| formula | space group | theory | result |
|---|---|---|---|
| C10H8AuCl2N3O3 | C2/c | r2SCAN+rVV10 | electrons per atom (filled shells, Au 5d) 8.9; band centre from the valence band top (filled shells, Au 5d) -4.81 eV; electrons per atom (filled shells, C 2p) 2.6; band centre from the valence band top (filled shells, C 2p) -5.34 eV; electrons per atom (filled shells, O 2p) 4.5; band centre from the valence band top (filled shells, O 2p) -2.89 eV |
| Y₃GeN₂ | No. 194 | r2SCAN meta-GGA | electrons per atom (filled shells, Y 4d) 1.7; band centre from the Fermi level (filled shells, Y 4d) -2.98 eV; electrons per atom (filled shells, Ge 4s) 1.5; band centre from the Fermi level (filled shells, Ge 4s) -8.15 eV; electrons per atom (filled shells, Ge 4p) 2.8; band centre from the Fermi level (filled shells, Ge 4p) -2.00 eV |
| MnZn3 | P63/mmc | r2SCAN meta-GGA | electrons per atom (filled shells, Mn 3d) 5.8; band centre from the Fermi level (filled shells, Mn 3d) -3.00 eV; electrons per atom (filled shells, Zn 3d) 10; band centre from the Fermi level (filled shells, Zn 3d) -7.71 eV |
| Pt2Au2Zn3 | C2/m | r2SCAN meta-GGA | electrons per atom (filled shells, Pt 5d) 9.3; band centre from the Fermi level (filled shells, Pt 5d) -3.19 eV; electrons per atom (filled shells, Au 5d) 9.8; band centre from the Fermi level (filled shells, Au 5d) -4.94 eV; electrons per atom (filled shells, Zn 3d) 10; band centre from the Fermi level (filled shells, Zn 3d) -7.49 eV |
| Cs₄Na₂BiSb | No. 187 | r2SCAN+rVV10 | electrons per atom (filled shells, Sb 5s) 1.8; band centre from the valence band top (filled shells, Sb 5s) -7.21 eV; electrons per atom (filled shells, Sb 5p) 4.7; band centre from the valence band top (filled shells, Sb 5p) -0.42 eV |
| marcasite LiO2 | Pnnm | r2SCAN meta-GGA | electrons per atom (filled shells, O 2p) 4.3; band centre from the valence band top (filled shells, O 2p) -4.78 eV |
| K₃Ag₂PuBr₉ | No. 12 | r2SCAN+U | electrons per atom (filled shells, K 3p) 6.0; band centre from the Fermi level (filled shells, K 3p) -13.26 eV; electrons per atom (filled shells, Ag 4d) 9.8; band centre from the Fermi level (filled shells, Ag 4d) -2.79 eV; electrons per atom (filled shells, Pu 6d) 2.1; electrons per atom (filled shells, Pu 5f) 5.0 |
| La₃Cu₄Ga₂ | No. 12 | r2SCAN meta-GGA | electrons per atom (filled shells, Ga 4s) 1.2; band centre from the Fermi level (filled shells, Ga 4s) -6.60 eV; electrons per atom (filled shells, Ga 4p) 2.6; band centre from the Fermi level (filled shells, Ga 4p) -2.32 eV |